crystal	symmetry	system	method	remark	result
CrV2MoN4	P-3m1	+1% biaxial strain in the (0001) plane	PET-OMAD-S (machine-learned potential)	-	strain energy Es 3.620 meV atom⁻¹; mean biaxial stress (tension positive) 6.644 GPa
TiZrMg2O6	#146	+1.2% biaxial strain parallel to (11-20)	CHGNet 0.3.0 (machine-learned potential)	-	strain energy Es 2.039 meV atom⁻¹; mean biaxial stress (tension positive) 2.393 GPa
RbCs2AsF6	#225	(110) in-plane biaxial strain of +2.4%, no out-of-plane cell relaxation	r2SCAN	-	strain energy Es 4.146 meV atom⁻¹; mean biaxial stress (tension positive) 1.608 GPa
PdSc2Si2	#12	ε_[001] = +2.4%, uniaxial	r2SCAN	-	strain energy Es 4.974 meV atom⁻¹; axial stress under uniaxial loading (tensile positive) 3.849 GPa
Ba2Si3O8	#4	-0.75% biaxial strain parallel to (001)	r²SCAN+D3(BJ)-ATM	-	strain energy Es 0.590 meV atom⁻¹; mean biaxial stress (tension positive) -0.819 GPa
Al2Rh3Fe	#123	-0.8% biaxial strain parallel to (001)	PBEsol	-	strain energy Es 1.538 meV atom⁻¹; mean biaxial stress (tension positive) -2.321 GPa
Cu5Ge	#12	-3.6% biaxial strain parallel to (100)	MACE-MPA-0 (machine-learned potential)	-	strain energy Es 20.78 meV atom⁻¹; mean biaxial stress (tension positive) -7.491 GPa
InAlGa4N6	#65	+1.6% [001] uniaxial strain, lateral dimensions fixed	rev-vdW-DF2	-	strain energy Es 2.439 meV atom⁻¹; axial stress under uniaxial loading (tensile positive) 4.506 GPa
VB3	#166	ε_[1-100] = +1.6%, uniaxial	PET-MAD-S 1.6 (machine-learned potential)	-	strain energy Es 2.853 meV atom⁻¹; axial stress under uniaxial loading (tensile positive) 7.252 GPa
GaAgMgBa	#160	+3.6% [0001] uniaxial strain, lateral dimensions fixed	N12	doubtful	strain energy Es 4.946 meV atom⁻¹
ZrHf3Sb2As2	#164	+1.5% biaxial strain parallel to (10-10)	PBEsol	-	strain energy Es 5.149 meV atom⁻¹; mean biaxial stress (tension positive) 2.672 GPa
C54 Al2Ru	-	(001) in-plane biaxial strain of +2%, no out-of-plane cell relaxation	r2SCAN	-	strain energy Es 13.95 meV atom⁻¹; mean biaxial stress (tension positive) 7.696 GPa
Au5Ti3	#123	strained +1.5% in shear between [001] and [100]	PET-OMat-S (machine-learned potential)	-	strain energy Es 0.749 meV atom⁻¹; shearing stress 0.929 GPa
Ti4GeN2	Cmcm	+3% uniaxial strain along [100]	PET-OMat-S (machine-learned potential)	-	strain energy Es 5.413 meV atom⁻¹; axial stress under uniaxial loading (tensile positive) 4.994 GPa
Cd3Hg2S4Te	#160	+1.5% biaxial strain parallel to (10-10)	SevenNet-0 (machine-learned potential)	-	strain energy Es 2.285 meV atom⁻¹; mean biaxial stress (tension positive) 0.861 GPa
IrPtGe2Si2	R-3m	-1.2% biaxial strain in the (0001) plane	PBEsol	doubtful	strain energy Es 3.050 meV atom⁻¹